DFT results

[rev-vdW-DF2] SiF adsorbed on Mo(110) already carrying 10.7 O adatoms per square nanometre, cell cross-section 1.12 nm^2 (remark: the layer has a lower arrangement that the search missed): d_min(Si–Mo), adsorbate Si to surface Mo = 2.47 Å, internal F-Si bond length of the adsorbate = 1.60 Å